Computed values

one added water molecule, intact or split into two hydroxyls, in amorphous Ga-Zn oxide (Ga:Zn = 1:2) (at a site beside a void where it rests at charge 0 as two hydroxyls, with O bonded to Ga at 1.98 Å, Zn at 2.06 Å, Zn at 2.11 Å, and O bonded to Zn at 2.03 Å, Zn at 2.08 Å, Zn at 2.09 Å, Fermi level at the conduction band minimum, against water vapour) was studied in HSE06 (relaxed in HSE06) (remark: a learned potential made the glass; not checked against measurements, and a related check on crystals missed; without dispersion; one site in one model), where its defect formation energy E^f[X^q] for q = 0 equals -1.22 eV.
SiH2CH3 adsorbed on Si-terminated tetragonal MoSi2(112) precovered with 4.0 N(CH3)2 per nm² (1.24 nm² cell) was studied in r²SCAN+rVV10//rev-vdW-DF2 (remark: the same calculation in rev-vdW-DF2 missed its lab check on clean surfaces), where its ΔEf (vs. CH4(g), SiH4(g), H2(g)) equals -0.09 eV and its shift in adsorption energy vs. the clean surface (positive if weaker) equals 0.58 eV.
Within rev-vdW-DF2, the SiH3SiH2–NiSi(010) adsorption system (nickel/silicon surface termination, Miller indices in the b < a < c setting) (remark: this method missed its lab check) is found to have a formation energy relative to SiH4(g) and H2(g) of -1.61 eV.
Within r²SCAN, interstitial F in amorphous In-Zn oxide (In:Zn = 1:5) (at a site where it rests at charge -1 as a fluoride ion, with F bonded to Zn at 2.12 Å, Zn at 2.15 Å, Zn at 2.19 Å, Fermi level at the conduction band minimum, against ½F2) (remark: a learned potential made the glass; not checked against measurements; one site in one model) is found to have a defect formation energy E^f[X^q] for q = -1 of -3.03 eV.
Within optB88-vdW//rev-vdW-DF2, NH2* on ScSi(010) (Sc/Si termination, cell with c < a < b) (remark: the same calculation in rev-vdW-DF2 missed its lab check) is found to have a formation energy relative to NH3(g) and H2(g) of -1.48 eV.
Within HISS, interstitial O in non-crystalline In-Ga oxide of metal ratio In:Ga = 2:1 (at a site where it rests at charge 0 as a peroxide ion, with O bonded to Ga at 2.14 Å, In at 2.24 Å, In at 2.44 Å, and O bonded to Ga at 2.05 Å, In at 2.23 Å, In at 2.40 Å, In at 2.63 Å, Fermi level at the conduction band minimum, against ½O2) (remark: a learned potential made the glass; not checked against measurements, and a related check on crystals missed; one site in one model) is found to have a defect formation energy E^f[X^q] for q = -2 of -2.53 eV.
CH3CHC on Ir(100) was studied in RPBE//rev-vdW-DF2 (remark: the same calculation in rev-vdW-DF2 missed its lab check), where its formation energy relative to CH4(g) and H2(g) equals 2.77 eV.
NH2 on Ru(10-15) at an initial Cp coverage of 1.8 nm⁻² (supercell area of 1.69 nm²) was studied in RPBE//rev-vdW-DF2 (remark: the same calculation in rev-vdW-DF2 missed its lab check on clean surfaces), where its formation energy relative to NH3(g) and H2(g) equals -0.60 eV.
Ga vacancy near the interface of coherently strained Al0.25Ga0.75N on GaN(0001) (4.2 Å into the GaN from interface 2, the N face, (000-1), of GaN against Al0.25Ga0.75N, at a site bonded to 4 N, Fermi level at the VBM of GaN, against α-Ga) was studied in r²SCAN (remark: one site in one model; the defect moves or rebonds away from this site; not checked against measurements), where its E^f (q = +4) equals 7.50 eV and its E^f (q = +2) equals 7.44 eV.
Al(iPr-amd)Cl adsorbed on Al/Cu-terminated θ-CuAl2(101) (iPr-amd: N,N'-diisopropylacetamidinate) was studied in optB88-vdW//rev-vdW-DF2 (remark: the same calculation in rev-vdW-DF2 missed its lab check), where its formation energy referenced to solid Al and gas-phase CH4, NH3, HCl and H2 equals 2.78 eV.
Al(N(CH3)2)2Cp adsorbed on Al/Cu-terminated η2-CuAl(001) (axes b < c < a) was studied in optB88-vdW//rev-vdW-DF2 (remark: the same calculation in rev-vdW-DF2 missed its lab check; an adsorbate's ring lies on the surface, and has nearly left its metal), where its energy of formation from gaseous Al(N(CH3)2)2Cp equals -3.39 eV and its E_form using solid Al and CH4, NH3 and H2 gases as references equals 5.52 eV.
interstitial H near the a-Al2O3/a-SiO2 interface (d = 1.5 Å from interface 1 into a-Al2O3, bonding: 1 O (q = +1), 2 Al (q = -1), EF = VBM of a-Al2O3, reference: molecular H2) was studied in HSE (remark: one site in one model; its depth differs with its charge; not checked against measurements), where its E^f (q = +1) equals -3.13 eV and its E^f (q = -1) equals 4.48 eV.
a-In2O3:Cl_i (site where it sits as a chloride ion in charge state -1, Cl bonded to two In atoms at 2.48 and 2.82 Å, EF at the CBM, relative to ½Cl2) was studied in HSE (remark: a learned potential made the glass; not checked against measurements; one site in one model), where its defect formation energy E^f[X^q] for q = -1 equals -1.06 eV.
interstitial O near the interface of SiO2 on Si(001) (model 3) (6.7 Å into the Si from interface 2, bonded to 2 Si at charge 0, Fermi level at the VBM of Si, against O2 molecules) was studied in r²SCAN (remark: one site in one model; not converged with the cell's size; not checked against measurements), where its E^f (q = 0) equals -2.96 eV.
COOH adsorbed on Mo(321) precovered with 6.3 Br per nm² (1.11 nm² cell) was studied in rev-vdW-DF2 (remark: this method missed its lab check on clean surfaces), where its ΔEf (vs. H2O(g), CH4(g), H2(g)) equals 1.12 eV and its shift in adsorption energy vs. the clean surface (positive if weaker) equals 0.75 eV.
Zn on Al's site near the interface of amorphous Al2O3 on amorphous InGa3Zn2O8 (0.2 Å into the amorphous InGa3Zn2O8 from interface 1, at a site bonded to 5 O, Fermi level at the VBM of amorphous InGa3Zn2O8, against hcp Zn and fcc Al) was studied in HISS (remark: one site in one model; a hybrid's energy for a metal is a doubtful reference; not checked against measurements), where its E^f (q = +1) equals 4.91 eV, its E^f (q = 0) equals 6.83 eV and its E^f (q = -1) equals 8.02 eV.
an Al vacancy near the interface of pseudomorphic Al0.5Ga0.5N on GaN(0001) (6.0 Å into the Al0.5Ga0.5N from interface 2, the N face, (000-1), of GaN against Al0.5Ga0.5N, at a site bonded to 4 N, Fermi level at the VBM of GaN, against fcc Al) was studied in HSE (remark: one site in one model; the defect moves or rebonds away from this site; a hybrid's energy for a metal is a doubtful reference; not checked against measurements), where its E^f (q = +2) equals 8.54 eV.
Within r²SCAN, an As vacancy near the interface of HfO2 on In-terminated InAs(001) (8.1 Å into the InAs from interface 1, the upper cation-terminated (001) face of InAs against HfO2, at a site bonded to 4 In, Fermi level at the VBM of InAs, against grey As) (remark: one site in one model; not checked against measurements) is found to have an E^f (q = +3) of 2.73 eV, an E^f (q = +2) of 2.81 eV, an E^f (q = +1) of 2.37 eV, an E^f (q = 0) of 2.86 eV, an E^f (q = -1) of 3.22 eV and an E^f (q = -2) of 4.14 eV.
Within r²SCAN+rVV10//rev-vdW-DF2, Zr(cyclo[CCHCHCHCH])CpCl2 adsorbed on Al-terminated D023-ZrAl3(110) (remark: the same calculation in rev-vdW-DF2 missed its lab check) is found to have an E_form using solid Zr and CH4, HCl and H2 gases as references of 6.64 eV.
Within HSE, a Ga vacancy near the GaN(0001)/Al2SiO5 interface (3.5 Å inside GaN from interface 1 (GaN Ga face (0001) against Al2SiO5), bonded to 4 N, EF at the top of the GaN valence band, μ_Ga = μ(α-Ga)) (remark: one site in one model; includes a wider rearrangement of the stack; a hybrid's energy for a metal is a doubtful reference; not checked against measurements) is found to have an E^f (q = +1) of 5.53 eV.
interstitial H near the interface of amorphous HfO2 on monolayer WS2 (5.6 Å into the amorphous HfO2 from interface 2, bonded to 1 O at charge +1, bonded to 3 Hf at charge -1, Fermi level at the VBM of monolayer WS2, against H2 molecules) was studied in HISS (remark: one site in one model; not checked against measurements), where its E^f (q = -1) equals 3.35 eV.
Within HSE06+D3(BJ), an S vacancy near the interface of amorphous SiO2 on monolayer MoS2 (1.5 Å into the monolayer MoS2 from interface 1, at a site bonded to 3 Mo, Fermi level at the VBM of monolayer MoS2, against orthorhombic S8) (remark: one site in one model; not checked against measurements) is found to have an E^f (q = +1) of 3.50 eV and an E^f (q = 0) of 3.45 eV.
Cl-doped amorphous Ga-Zn-O (one Cl_O, Ga:Zn = 1:1) (mean across sites, EF at CBM, reservoirs ½Cl2 and ½O2) was studied in HSE06 (relaxed in HSE06) (remark: a learned potential made the glass; not checked against measurements; some of its traps are shallow in r2SCAN, and may ionise in a larger cell), where its defect formation energy E^f[X^q] for q = -1 equals 2.54 eV.
Within rev-vdW-DF2, C2 on the Al-precovered (14.3 atoms nm⁻²), Al/Co-terminated CoAl(110) surface (supercell area of 0.91 nm²) (remark: this method missed its lab check on clean surfaces; an adsorbed state may be short-lived) is found to have a formation energy relative to CH4(g) and H2(g) of 3.80 eV.